Simulation summary

Ru2CoNi (Pmmm, orthorhombic) | DFT (PBEsol) | cell volume per atom 11.9 Å³/atom
Sn2Pt2S7Se (Cm, monoclinic), 2D form, layer count 1 | HSE06@PBE | calculated energy gap 2.41 eV